[PBE0-D3(BJ)//ωB97X-D3(BJ)] gas-phase dissociation AlH2Et → AlHEt + H (remark: not checked against measurements): 0 K bond dissociation energy = 3.38 eV
[ωB97M-V//ωB97X-D3(BJ)] the gas-phase dissociation SiEt3 → SiEt2 + C2H5 (remark: not checked against measurements): 0 K bond dissociation energy = 2.39 eV
[PBE0-D3(BJ)//ωB97X-D3(BJ)] gas-phase dissociation GaH2(OiPr) → GaH2 + OiPr (remark: not checked against measurements): 0 K bond dissociation energy = 3.88 eV
[B2GP-PLYP-D3(BJ)//ωB97X-D3(BJ)] the gas-phase dissociation Si(SiCl3)Cl → SiCl + SiCl3 (remark: not checked against measurements): 0 K bond dissociation energy = 2.53 eV
[CCSD(T)//ωB97X-D3(BJ)] dissociation of gaseous Ru(O₂CH) into Ru and O₂CH (remark: not checked against measurements; an atom's spin-orbit lowering may be too small): 0 K bond dissociation energy = 3.86 eV
[B2GP-PLYP-D3(BJ)//ωB97X-D3(BJ)] gas-phase bond fission of POF₃ yielding POF₂ + F (remark: not checked against measurements): 0 K bond dissociation energy = 5.97 eV
[PBE0-D3(BJ)//ωB97X-D3(BJ)] SiF₂ + SiH₃O dissociation channel of the isolated SiF₂(OSiH₃) molecule (remark: not checked against measurements): 0 K bond dissociation energy = 3.64 eV
[CCSD(T)//ωB97X-D3(BJ)] gas-phase bond fission of WClBr yielding WCl + Br (remark: not checked against measurements; a ground state's spin is unsure): 0 K bond dissociation energy = 3.86 eV